DFT results

When the bcc Mo Σ7(321)[1̄11] symmetric tilt GB with Mn solute (substituting for Mo, 1.08 solute atoms per nm²) is calculated with PBEsol (remark: the functionals differ on the solute's moment), the magnetic moment of the Mn solute is 1.16 μB.